Simulation summary

Crystal & Symmetry & Case & Method & Remark & Result \\
\hline
SiC & P63mc & O on C's site at the single Shockley stacking fault (3,1) on (0001), 4H polytype, Zhdanov numbers counted towards the Si face, charge 0 & PBEsol on rescaled r²SCAN geometries (VASP) & not checked against measurements; a lower structure may be missing & segregation energy at the site closest to the fault plane (relative to the bulk cubic site, negative if bound) -0.027 eV; segregation energy at the most favorable site near the fault (relative to the bulk cubic site, negative if bound) -0.288 eV \\
Si/Ti-terminated Ti$_{5}$Si$_{3}$(0001) with one Ti atom 1.1 Å below the surface replaced by Ga & - & - & RPBE on rescaled rev-vdW-DF2 geometries & the same calculation in rev-vdW-DF2 missed its lab check on pure metals; reference state: run without spin, though it may be magnetic & seg. energy (ref. like site at depth 3.8 Å, negative favors this site) -0.06 eV \\
cubic Ag & No. 225 & Re substituting for Ag at the (111) coherent twin boundary & PBEsol on r²SCAN geometries & not checked against measurements; this method finds another magnetic state & segregation energy at the site closest to the fault plane (negative = bound) 0.084 eV; segregation energy at the lowest-energy site near the fault (negative = bound) 0.035 eV \\
one Pd atom filling a single Co vacancy 3.0 Å beneath the Co/Si-terminated (100) facet of CoSi & - & - & rev-vdW-DF2 & this method missed its lab check on pure metals & seg. energy (ref. like site at depth 4.3 Å, negative favors this site) -0.13 eV \\
substitutional As at a top-layer Al site of the Al-terminated NiAl(100) surface & - & - & rev-vdW-DF2 & this method missed its lab check on pure metals; metastable, as the impurity lies lower away from the site; reference state: run without spin, though it may be magnetic & seg. energy (ref. like site at depth 5.7 Å, negative favors this site) -1.78 eV \\
Zr & P63/mmc & Mn on Zr's site at the I2 stacking fault on (0001) & PBEsol on r²SCAN geometries & not checked against measurements & segregation energy at the site closest to the fault plane (negative = bound) 0.013 eV; segregation energy at the lowest-energy site near the fault (negative = bound) -0.079 eV \\
cubic Si & No. 227 & oxygen at a substitutional silicon site at the extrinsic stacking fault on the (111) plane, charge state 0 & r²SCAN (VASP) & not checked against measurements & segregation energy at the site closest to the fault plane (negative = bound) -0.002 eV; segregation energy at the lowest-energy site near the fault (negative = bound) -0.033 eV; change in fault energy per 1% of sites, estimated for a dilute random solid solution -1.6 mJ/m² \\
hexagonal CdSe & No. 186 & Li_i at the I2 fault lying in the (0001) plane, charge state +1 & PBEsol on rescaled r²SCAN geometries (VASP) & not checked against measurements; uncertain by about 0.01 eV from the potential step across the fault & minimum segregation energy over sites in the planar fault, for the side of the polar fault on which the defect has the lower energy, negative if bound to the fault -0.115 eV \\
HfN & Fm-3m & Fe on Hf's site at the coherent twin boundary through the cations on (111) & RPBE on r²SCAN geometries & not checked against measurements; the reference site may not be converged & segregation energy at the site closest to the fault plane (negative = bound) 0.555 eV; segregation energy at the lowest-energy site near the fault (negative = bound) 0.084 eV \\
cubic W & No. 229 & Ir substituting for W at the unstable stacking fault for 1/2[11-1] slip on (112) & RPBE on r²SCAN geometries & not checked against measurements & segregation energy at the site closest to the fault plane (negative = bound) -1.259 eV \\
cubic Pt & No. 225 & Cr substituting for Pt at the unstable stacking fault for 1/6[11-2] slip on (111) & PBEsol on r²SCAN geometries & not checked against measurements & segregation energy at the site closest to the fault plane (negative = bound) 0.063 eV; segregation energy at the lowest-energy site near the fault (negative = bound) -0.024 eV \\
AlN & F-43m & Be on Al's site at the intrinsic stacking fault on (111), charge -1 & PBEsol on rescaled r²SCAN geometries (VASP) & not checked against measurements; uncertain by about 0.02 eV from the potential step across the fault & dopant segregation energy at the site closest to the fault plane, taken from the side of the polar fault with the lower dopant energy, negative values meaning segregation is favored 0.233 eV; minimum segregation energy over sites near the planar fault, for the side of the polar fault on which the defect has the lower energy, negative if bound to the fault 0.007 eV \\
cubic ZrN & No. 225 & Cl dopant at an N lattice site, cation-plane coherent TB on (111), & PBEsol on r²SCAN geometries & not checked against measurements; the reference site may not be converged & segregation energy at the site closest to the fault plane (negative = bound) -0.153 eV \\
Ta on one N site 2.4 Å below the N-terminated ε-TaN(10-11) surface & - & Ta does not stay on-site when relaxed & BEEF-vdW on rescaled rev-vdW-DF2 geometries & the same calculation in rev-vdW-DF2 missed its lab check on pure metals; metastable, as a structure with a displaced host atom lies over 1 eV lower; reference state: metastable, as a structure with a displaced host atom lies over 1 eV lower & seg. energy (ref. like site at depth 4.8 Å, negative favors this site) -2.24 eV \\